| formula | case | functional | remark | result |
|---|---|---|---|---|
| a-InGaZnO4 cooled at a rate of 270 × 10¹² K/s | O atom (bonded to 2 In and 2 Zn; 3.30 Å from the defect) at an O vacancy holding one H (charge +1; as H on metal; the missing O was bonded to 2 In, 1 Ga and 1 Zn; nearest metals Ga at 1.8 Å, Zn at 2.2 Å, In at 2.6 Å, In at 2.8 Å and Ga at 3.3 Å) | DFT (r2SCAN) | such values missed their lab check; a learned potential made the glass | ¹⁷O C_Q -4.70 MHz; η_Q 0.11 |
| amorphous In-Ga-Zn oxide (In:Ga:Zn = 2:2:1) | O atom (bonded to 1 In, 1 Ga and 1 Zn; 3.97 Å from the defect) at interstitial H (charge +1; as a hydroxyl; nearest metals Ga at 2.3 Å, Ga at 2.5 Å, Ga at 2.6 Å, In at 2.7 Å and In at 3.5 Å) | LAK on r2SCAN geometries | such values missed their lab check; a learned potential made the glass; includes a lasting rearrangement of the glass | ¹⁷O C_Q 4.83 MHz |
| amorphous InGaZnO_x (In/Ga/Zn molar ratio 4/2/3) | O atom (bonded to 1 In, 1 Ga and 2 Zn; 2.94 Å from the defect) at an O vacancy holding two H (charge +2; as one H on metal and a hydroxyl; the missing O was bonded to 3 In; nearest metals In at 2.0 Å, In at 2.2 Å, In at 2.2 Å, Ga at 3.0 Å and Zn at 3.1 Å) | LAK on r2SCAN geometries | such values missed their lab check; a learned potential made the glass | ¹⁷O C_Q 2.91 MHz |
| amorphous In-Ga-Zn oxide (In:Ga:Zn = 3:1:1) | O atom (bonded to 3 In and 1 Ga; to 3 In and 1 Zn without the defect; 2.04 Å from the defect) at an O vacancy holding one H (charge +1; as H on metal; the missing O was bonded to 2 In and 1 Ga; nearest metals Ga at 1.6 Å, In at 2.2 Å, In at 2.6 Å, In at 3.2 Å and In at 3.6 Å) | LAK on r2SCAN geometries | such values missed their lab check; a learned potential made the glass | ¹⁷O C_Q -3.46 MHz |